Simulation summary

When Cl(Si) in c-silicon (μi = μi(pure element) for every species) is calculated with HSE06 (remark: not checked against measurements), the defect formation energy at mid-gap is 2.83 eV, the equilibrium charge state for a mid-gap Fermi level is 1 e, the ΔEf(q = +2) with the Fermi energy at the VBM is 2.04 eV, the ΔEf(q = +1) with the Fermi energy at the VBM is 2.25 eV and the ΔEf(q = 0) with the Fermi energy at the VBM is 3.06 eV.